Task: estimate the MACE-MPA-0 (machine-learned potential) result for NiCo$_{2}$FeSi$_{8}$ in #123 (pressurized to 4 GPa).
Answer: volume per atom 12.8 A^3/atom

Task: estimate the LDA result for MoVN$_{2}$ in #166 (at the lattice parameters of TiMoN$_{2}$).
Answer: density of states N(E) averaged over approximately E$_{F}$ ± 0.2 eV 0.835 states/eV per atom and avg. Fermi velocity v$_{F}$ 4.021 10⁵ m/s